Formula	Space group	Case	Functional	Result	experiment
NaSbTe2	R-3m	+3.6% uniaxial strain along [0001], other dimensions held	CHGNet 0.3.0 (machine-learned potential)	lowest zone-center optical phonon frequency (negative if imaginary) 37.66 1/cm	-
B2NAs	P-6m2	-	vdW-DF-C09	lowest zone-center optical phonon frequency (negative if imaginary) -306.9 1/cm	-
gamma-Si3N4	Fd-3m	at 6 GPa	DFT (PBEsol)	lowest zone-center optical phonon frequency (negative if imaginary) 314.1 1/cm; mean high-frequency relative permittivity 5.246	Si3N4 (amorphous) at ambient pressure: electronic permittivity 3.8
TaAl	P4/mmm	-	SevenNet-l3i5 (machine-learned potential)	lowest zone-center optical phonon frequency (negative if imaginary) 235.3 1/cm	-